Compound & Symmetry & System & Functional & Remark & Wire-grid transmittance at 248 nm [%] & Film's refractive index n at 248 nm & Film's extinction coefficient k at 248 nm \\
\hline
Ca3SrTe4 & Pm-3m, #221 & gap: HSE06, wavelength: 248, period: 100, width: 30, height: 150 & an index that was given by hand & with an index that was given by hand & 41 & 2.79 & 1.60 \\
Al4Hf2C5 & R-3m, #166 & gap: HSE06, wavelength: 248, period: 100, width: 30, height: 150 & an index that was given by hand & with an index that was given by hand & 41 & 2.79 & 1.60 \\
Sc3TaC2N2 & R-3m & gap: HSE06, wavelength: 248, period: 100, width: 30, height: 150 & an index that was given by hand & with an index that was given by hand & 41 & 2.79 & 1.60 \\